First-principles data

compound, symmetry, system, functional, remark, result
bare W(100) surface, -, "one impact of a neutral 15 eV He atom, incident along the normal, on a line that passes 1.87 Å from W at the top and 1.94 Å from W at the top, slab at 0 K, at the moment of the greatest force on the projectile", PBEsol on r2SCAN geometries, "not checked against measurements; one trajectory, not a mean", "E_pot − E_pot(slab at rest, projectile at ∞) 13.74 eV"
an extra Sr atom in amorphous SiO2, -, "charge +1, Fermi level at mid-gap, mean over cells' lowest sites", r2SCAN+rVV10 on r2SCAN geometries, not checked against measurements; a learned potential made the glass; charge or spin leaves the guest in some cells, formation energy with μ_Sr = E(bulk Sr) -1.43 eV; incorporation energy relative to an isolated Sr atom -3.41 eV
gallium arsenide, -, "V_As, total magnetization (μB): 0 for q = +3, 1 for q = +2", r²SCAN, one charge is never the lowest (negative U); one charge would lose its carrier to a band; this method missed its lab check, (3+/2+) defect level above the top of the valence band -0.04 eV; (3+/2+) defect level below the bottom of the conduction band 1.00 eV
a-InGaZnO (In:Ga:Zn = 2:1:2), -, "Ga atom (neighbours O at 1.89, 1.95, 1.96 and 2.00 Å; H at 1.69 Å; nearest metal In at 2.96 Å; 1.69 Å from the defect) at an O vacancy holding two H (charge 0; as two H on metals; the missing O was bonded to 2 In, 1 Ga and 1 Zn; nearest metals Zn at 1.9 Å, In at 2.2 Å, Ga at 2.3 Å, In at 2.6 Å and Zn at 3.1 Å)", HSE06 ΔSCF on r2SCAN geometries, not checked against measurements; a learned potential made the glass; includes a lasting rearrangement of the glass, Ga 2p core-level shift (CLS) from the mean Ga binding energy in the pristine film 0.18 eV
addition reaction MoO2F2 + HI → MoO(OH)F2I in the gas phase, -, -, ωB97X-D3(BJ), -, atomic charge of Mo in the first reactant from Hirshfeld population analysis 1.10 e; reacting H-I bond distance in reactant 2 1.61 Å; Mayer bond index for the H-I bond that reacts in the second reactant 0.99
clean GaN(11-20), -, "reaction GaCH3(g) → GaCH3* (adsorption of a growth species), 1.14 nm² cell", r2SCAN+rVV10, not checked against measurements, energy of adsorption (negative when energetically favourable) -2.41 eV
rutile SnO2, P42/mnm, N on O's site, DD-RSH-CAM, this charge state isn't settled, "shortest N–Sn separation, defect charge +1 2.12 Å; distance of the N atom from the lattice site, charge +1 0.14 Å; shortest N–Sn separation, defect charge 0 2.12 Å; distance of the N atom from the lattice site, charge 0 0.02 Å; shortest N–Sn separation, defect charge -1 2.01 Å; distance of the N atom from the lattice site, charge -1 0.01 Å"
a shorted capacitor of polar (Pca21) Hf0.5Zr0.5O2 (111) between Ru(0001) electrodes, -, "6 cation planes thick, ordered alloy, hcp Ru strained to fit the film, abrupt single-domain model, polarization counted from cubic fluorite, with 1 O added for each outermost cation at its top interface, polarized away from the top interface", TASK on r2SCAN+rVV10 geometries, the same calculation in HSE06 missed its lab check, E_C − E_F at the interface that the polarisation points away from 3.16 eV; φ_Bn at the interface where P points from the film into the electrode 2.43 eV; hole Schottky barrier height with polarization pointing away from the interface 2.10 eV; Schottky barrier for holes Φ_Bp (P toward the contact) 2.83 eV
cubic copper, Fm-3m, "vanadium replacing copper at the pure edge (1/2)⟨110⟩ dislocation, b = 1/2⟨110⟩, line direction ⟨112⟩, slip plane (111), defect spacing of 8.7 Å along the line", RPBE on PBEsol geometries, the same calculation in r2SCAN missed its lab check, dislocation binding energy E_b (E_b > 0 means attraction) 0.09 eV
breakdown of RhH(CO)2 already adsorbed on rhodium (111) into RhH(CO)* and CO*, -, -, harmonic transition-state theory on RPBE//rev-vdW-DF2, -, "log₁₀ of the forward rate constant k_f (s⁻¹) at 200 °C 12.0; log₁₀ of the forward rate constant k_f (s⁻¹) at 300 °C 12.2; log₁₀ of the forward rate constant k_f (s⁻¹) at 400 °C 12.4; common logarithm of the rate constant of the back reaction in s⁻¹ per site, at 300 °C and unit coverages 12.4"
amorphous InGaZnO4 (cooled at 3 K/ps), -, "Ga atom (bonded to 4 O; 3.10 Å from the defect) at an O vacancy holding one H (charge +1; as H on metal; the missing O was bonded to 1 In, 1 Ga and 2 Zn; nearest metals Zn at 1.8 Å, In at 2.2 Å, Zn at 2.3 Å, Zn at 3.0 Å and Ga at 3.1 Å)", HSE06 on r2SCAN geometries, such values missed their lab check; a learned potential made the glass, nuclear quadrupole coupling constant C_Q of ⁷¹Ga -21.9 MHz
tetragonal Re4YSi2, P4_2/mnm, at the r2SCAN equilibrium geometry, HSE06 + Boltzmann transport with a constant relaxation time, the same calculation in r2SCAN missed its lab check on Hall coefficients for a constant mean free path; so anisotropic that a polycrystal's value can lie far from the mean, "normal Hall coefficient at 295 K (low field along a, negative for n-type conduction) 3.73 ×10⁻¹⁰ m³/C; initial slope dρ_H/dB of the ordinary Hall resistivity at 295 K for B ∥ c (negative if electron-like) 0.598 ×10⁻¹⁰ m³/C; ordinary Hall coefficient R_0 in the weak-field limit at 295 K, averaged over directions (negative for electron-like carriers) 2.69 ×10⁻¹⁰ m³/C"